{"formula": "the reaction BC* → B* + C* on Al/Rh-terminated RhAl(110)", "xc": "r²SCAN+rVV10//rev-vdW-DF2", "remark": "the same calculation in rev-vdW-DF2 missed its lab check", "activation barrier relative to the adsorbed reactant [eV]": 1.54}
{"formula": "amorphous In-Zn oxide (In:Zn = 1:3)", "case": "O atom (bonded to 1 In and 3 Zn at 1.99 to 2.25 Å), defect-free, quenched sample 3", "xc": "r²SCAN with semicore states", "remark": "such values missed their lab check; a learned potential made the glass", "¹⁷O quadrupole coupling C_Q (eQV_zz/h) [MHz]": 1.65}
{"formula": "reaction Mo((CH3)3CN)2(N(CH3)2)2* + O* → Mo(CH3C(CH2)(CH3)N)((CH3)3CN)(N(CH3)2)2* + OH* on Mo(110) precovered with 9.1 O per nm²", "case": "slab cell with a surface area of 1.75 nm²", "xc": "optB88-vdW//rev-vdW-DF2", "remark": "the same calculation in rev-vdW-DF2 missed its lab check on clean surfaces' barriers; the layer rearranges into a higher form than its reference, and a lower one may exist", "activation barrier from reactants adsorbed at infinite separation [eV]": 1.77}
{"formula": "α-cristobalite SiO2(101) with 4.9 Si-H per nm²", "case": "recoil ejection of O from the surface, outward normal impulse on the oxygen atom, bound to the surface via 2 silicon neighbors and recessed 1.34 Å from the highest atom, recoil energy 12.53 eV, one trajectory in a 1.63 nm² cell at 0 K", "xc": "r²SCAN molecular dynamics", "peak pull-back force F_max(O) [eV/Å]": 7.25, "displacement of O along the outward surface normal at the maximum restoring force [angstrom]": 0.98, "off-normal flight angle at the point of O escape [degrees]": 52, "lateral translational energy of O upon detachment from the surface [eV]": 0.39, "substrate kinetic energy as the oxygen atom escapes from the surface [eV]": 2.08, "max. displacement in the slab as the O gets clear [angstrom]": 0.80}
{"formula": "transition state for CH3CH2SH + cyclo[OSiH2OSiH2OSiH2] → CH3CH2SSiH2OSiH2OSiH2OH in the gas phase", "case": "singlet path; second reactant: a molecular model of a siloxane ring of three Si; surface modeled: silica", "xc": "ωB97X-D3(BJ)", "breaking H–S bond length [angstrom]": 1.81, "Mayer bond order (MBO) of the H–S bond being broken": 0.41, "breaking Si–O bond length [angstrom]": 1.83, "Mayer bond order (MBO) of the Si–O bond being broken": 0.69, "length of the developing hydrogen–oxygen bond [angstrom]": 1.08, "BO_Mayer(H–O) of the forming bond": 0.58}
{"formula": "reaction of Hf(NH2)3(NHHf(NH2)3) with HCl in water to yield HfCl(NH2)3 and Hf(NH2)4", "case": "1 mol dm⁻³ in pure water, undissociated forms, no explicit solvent", "xc": "r²SCAN-D4/SMD//B3LYP-D4", "remark": "checked against only a few measurements", "ΔrG(25 °C) [kJ mol⁻¹]": -112.2}
{"formula": "O vacancy that has trapped two H in amorphous In–Ga–Zn oxide of composition In:Ga:Zn = 4:2:3", "xc": "DD-PBE0", "remark": "a learned potential made the glass; not checked against measurements", "site-to-site variation (standard deviation) of the reaction energy per H, vacancy (q = 0) filled from H2 gas to give the filled vacancy (q = 0), Fermi level at CBM [eV]": 0.11, "site-to-site variation (standard deviation) of the reaction energy per H, vacancy (q = +2) filled from H2 gas to give the filled vacancy (q = 0), Fermi level at CBM [eV]": 0.18}
{"formula": "wurtzite AlN", "sg": "P63mc", "case": "Pt on Al's site, charge -3, Pt relaxed off the site, no free-carrier scattering, 1e20 defects/cm³, averaged over directions", "xc": "r²SCAN + T-matrix and Boltzmann transport", "remark": "this method missed its lab check on dopants that give free carriers; the defect's scattering is probably a little low", "lattice contribution to the thermal conductivity at 200 K [W m⁻¹ K⁻¹]": 90.5, "lattice contribution to the thermal conductivity at 400 K [W m⁻¹ K⁻¹]": 67.3, "lattice contribution to the thermal conductivity at 600 K [W m⁻¹ K⁻¹]": 53.8}
{"formula": "amorphous InGaZnO4 generated with a cooling rate of 270 K/ps", "case": "O atom (of those within 4 Å) whose 1s level changes most at an O vacancy (charge +2)", "xc": "LAK with a full core hole on r²SCAN geometries", "remark": "such values missed their lab check; a learned potential made the glass; some sites aren't minima in HSE06; some sites include a lasting rearrangement of the glass", "ΔE_onset at the O K absorption edge (same atom, with defect minus without), mean over 16 sites [eV]": -0.33, "defect-induced shift of the O K-edge XAS onset for the same atom (lowest of 16 sites) [eV]": -1.46, "defect-induced shift of the O K-edge XAS onset for the same atom (highest of 16 sites) [eV]": 0.62, "standard deviation (1σ) of the O K-edge absorption onset shift over 16 sites [eV]": 0.65, "O K-edge onset shift relative to the same atom without the defect, averaged over the 3 sites bonded to 1 In and 2 Ga [eV]": -0.36, "shift of the onset of the O K-edge absorption (relative to the same atom without the defect, mean over the 4 sites where it's bonded to 1 In, 1 Ga and 2 Zn) [eV]": -0.13}
{"formula": "gaseous BMe2(NCO)⁻", "case": "doublet, anion of: (isocyanato)dimethylborane", "xc": "ωB97X-D3(BJ)", "remark": "the ion is at best metastable", "ZPE correction [eV]": 2.404}
{"formula": "gaseous MoOBr2", "case": "name: dibromooxomolybdenum", "xc": "binary-encounter-Bethe (BEB) theory on Hartree-Fock orbitals with an ωB97M-V threshold", "remark": "not checked against measurements; Hartree-Fock's electronic state may differ from DFT's", "total ionisation cross section σ_ion for 70 eV electrons [Å²]": 12.6, "total ionisation cross section σ_ion for 100 eV electrons [Å²]": 12.1, "total ionisation cross section σ_ion for 200 eV electrons [Å²]": 9.57, "total ionisation cross section σ_ion for 500 eV electrons [Å²]": 5.61, "total ionisation cross section σ_ion for 1000 eV electrons [Å²]": 3.40}
{"formula": "amorphous In-Ga-Zn-O (In:Ga:Zn = 2:1:2)", "case": "O atom (neighbours Zn at 1.96 Å (which has 4 O), In at 2.08 Å (5 O), In at 2.09 Å (6 O); 3.01 Å from the defect) at an O vacancy (charge 0; the missing O was bonded to 1 In and 2 Ga; nearest metals Ga at 1.6 Å, Ga at 1.6 Å, In at 2.7 Å, Ga at 3.2 Å and Zn at 3.3 Å)", "xc": "DFT-r2SCAN", "remark": "such values missed their lab check; a learned potential made the glass", "¹⁷O quadrupole coupling C_Q (eQV_zz/h) [MHz]": 4.99, "ηQ": 0.35}
{"formula": "rutile-type TiO2–GeO2 superlattice with (001) interfaces", "case": "alternating 5 and 1 cation layers, stress-free, space group C2/m", "xc": "DFT-PBEsol", "remark": "not checked against measurements", "calculated energy band gap [eV]": 1.78}
{"formula": "gaseous nPrCOOH", "case": "name: butyric acid", "xc": "binary-encounter-Bethe (BEB) theory on Hartree-Fock orbitals with an ωB97M-V threshold", "peak total electron-impact ionisation cross-section [Å²]": 12.2}
{"formula": "amorphous Ga-Zn oxide (Ga:Zn = 1:1)", "case": "Zn atom (bonded to 5 O; 3.44 Å from the defect) at interstitial H (charge -1; as H on metal; nearest metals Zn at 1.6 Å, Ga at 2.6 Å, Zn at 2.6 Å, Zn at 3.0 Å and Ga at 3.1 Å)", "xc": "DFT-r2SCAN", "remark": "such values missed their lab check; a learned potential made the glass; usually not the lowest form at this charge", "⁶⁷Zn quadrupole coupling C_Q (eQV_zz/h) [MHz]": 16.6, "ηQ": 0.79}
{"formula": "diamond cubic Si", "sg": "Fd-3m", "case": "interstitial Fe, charge +1, spin 3/2, about C3v symmetry, nucleus: Fe with 10 Si at 2.42 to 2.80 Å, part of the defect and with the most spin", "xc": "PBEsol on HSE06 geometries", "Voronoi atomic spin population ρ [electrons]": 2.058}